AlNaO$_{4}$Si [#62]; r²SCAN; density: 3.85 g/cm³; energy above competing phases: 163 meV/atom; cohesive energy: 5.77 eV/atom [measured: AlNaO4Si (nepheline, P63): density 2.6 g/cm³ (specific gravity of mineral)]